rev-vdW-DF2 on r2SCAN+rVV10 geometries run on amorphous As2Se3, reaction As-As + HF → As-F + H-As of one molecule with one As-As bond, at one 2.52 Å bond picked as typical, with the attacked As bonded to 2 Se and 1 As, and the leaving As to 2 Se and 1 As at angles of 93° and 106° to the bond (remark: the same calculation in r2SCAN+rVV10 missed its lab check on reaction energies; a learned potential made the glass) finished: overall reaction energy from the free gas molecule and guest-free glass to the product (negative if downhill) = 0.49 eV
DFT-HSE06 run on V_O–NH complex near the o-Hf0.5Zr0.5O2(100)/a-Al2O3 interface, 0.0 Å into the amorphous Al2O3 from interface 1 (remark: one site in one model; the passivant doesn't stay bonded at the defect) finished: M_tot (spin) for charge state +2 = 0.00 μB
optB88-vdW//rev-vdW-DF2 run on dissociation of adsorbed SiH3Cl into adsorbed SiH2Cl and H on Ni/Si-terminated NiSi(111) with 6.9 preadsorbed Cl atoms per nm², 1.16 nm² cell (remark: the same calculation in rev-vdW-DF2 missed its lab check on clean surfaces' barriers) finished: E_a from the adsorbed reactant = 0.74 eV
HSE06 ΔSCF on r2SCAN+rVV10 geometries run on hydroxylated α-Al2O3(1-102), with 4.1 terminal OH and 4.1 bridging OH per nm², F atom (bonded to Al of the surface; accepting 2 H bonds from O) of reacted HF (split into F (on Al) and H (on O)), coverage 0.82 per nm² (remark: not checked against measurements; other products may be lower) finished: F 1s core-level shift (CLS) from the line of F bound to H in gas-phase HF = -4.54 eV
RPBE on rescaled r2SCAN geometries run on Pt2Al3 [P-3m1], free-standing 0.85 nm thick (01-12) film, 12 atomic layers (remark: not checked against measurements) finished: formation energy per atom relative to the parent bulk crystal at 0 K = 0.322 eV atom⁻¹, energy relative to bulk, normalised to the nominal surface area (T = 0 K) = 1.34 J/m2
RPBE//r2SCAN+rVV10 run on MgF2 (110), ligand transfer F* + SiCl3(CH3) → Cl* + SiFCl2(CH3), which hands Cl to a top Mg atom (originally bonded to 5 F), 1.58 nm² cell (remark: r2SCAN+rVV10 missed its lab check on barriers; a more strongly bound state lies off this path) finished: overall barrier including desorption (largest rise from any state to a later one) = 0.96 eV
HSE06 on r2SCAN geometries run on amorphous In-Ga-Zn oxide (In:Ga:Zn = 1:1:4), O atom (bonded to 1 In, 1 Ga and 2 Zn; 3.82 Å from the defect) at an O vacancy holding one H (charge +1; as H on metal; the missing O was bonded to 2 Ga and 2 Zn; nearest metals Ga at 1.8 Å, Ga at 1.9 Å, Zn at 2.5 Å, Zn at 2.7 Å and Zn at 3.3 Å) (remark: such values missed their lab check; a learned potential made the glass; includes a lasting rearrangement of the glass) finished: ¹⁷O quadrupole coupling constant (C_Q) = -3.76 MHz
DFT-HSE06 run on N_O in a-InGaZnO4, at an O site originally bonded to Ga at 1.88 Å, Ga at 1.96 Å, Zn at 2.08 Å, In at 2.28 Å (remark: a learned potential made the glass; not checked against measurements, and a related check on crystals missed; a single hole may be bound too weakly; one site in one model; includes a lasting rearrangement of the glass) finished: E_CBM - E(1+/0) = 0.29 eV, E(1+/0) - E_VBM = 2.35 eV
r2SCAN+rVV10 run on regular Si–N bond in the interfacial region of Si3N4 on Si(001), 1.7 Å into the amorphous Si3N4 from interface 2, total charge 0, reaction: among the atoms of Si-N + H2, a step that breaks H-H and forms Si-H and N-H (remark: one path at one site in one model; a more direct path may be much lower; not checked against measurements) finished: apparent activation energy relative to the separated neutral site and gas-phase H2 = 3.13 eV
PBEsol on HSE06 geometries run on monoclinic hafnium(IV) oxide, In–N defect pair (In_Hf–N_O), charge +1, spin 1/2, on the O site with 3 Hf at a mean 2.08 Å, about C1 symmetry, nucleus: Hf with 7 O at 2.05 to 2.27 Å, 3.08 Å from the atom with the most spin (remark: the isotropic part lacks core polarization) finished: isotropic hyperfine coupling constant of ¹⁷⁷Hf = 19.1 MHz, ¹⁷⁷Hf anisotropic hyperfine parameter b (A∥ = a + 2b) = 1.84 MHz
r2SCAN+rVV10 run on GaN(10-10) surface without adsorbates, reaction C3H8(g) → CH(CH3)2* + H* (dissociative adsorption; CH(CH3)2 goes to the Ga atom and H to the N atom) at two top atoms that face each other across a trough (bare Ga and bare N), 1.32 nm² cell finished: ZPE(TS) − ZPE(adsorbed state) = -0.14 eV, zero-point correction to E_TS, with the separated reactants as the zero of energy = -0.11 eV, ZPE(adsorbed state before reaction) − ZPE(separated reactants) = 0.02 eV, ΔE_ZPE of the product state, referenced to the separated reactants = 0.02 eV
rev-vdW-DF2 run on α-cristobalite SiO2(101) surface with 4.9 single silanol groups per nm², band of the C-C stretch of CH3 bonded to C (mixed with the rock of CH3 bonded to C; the higher in wavenumber of 2 such; 2 modes per cell) at the reacting site after the step O-SiMe3* + [AlMe2(OiPr)]2 → O-Al2Me3(OiPr)2* + SiMe4 (earlier: SiMe3(NMe2) binds at O-H and loses NMe2 as HNMe2), 1.6 nm² cell (remark: not checked against measurements; the product may have lower forms) finished: IR intensity per cell with the field normal to the surface = 16 km/mol